crystal, system, functional, remark, vacuum level offset ΔE_vac (positive polar face minus negative polar face) [eV]
a free-standing (001) film of 6 cation layers cut from polar orthorhombic (Pca21) Hf0.5Zr0.5O2, "polar axis c, Hf and Zr in alternate planes, bare, faces named by its polarization as cut", PBEsol on r2SCAN+rVV10 geometries, "not checked against measurements; the film left that phase as it relaxed, and what it became depends on the search", 0.00